optB88-vdW on rev-vdW-DF2 geometries run on bare (111)-oriented gold surface, ordered monolayer of the carboxylic acid C19H38O2 (R-COOH → RCOO* + ½ H2, R = octadecyl) (remark: this kind of calculation missed its lab check; without the herringbone reconstruction) finished: packing density with the lowest energy per molecule (out of 3.92, 4.58 and 5.49) = 5.49 molecules/nm²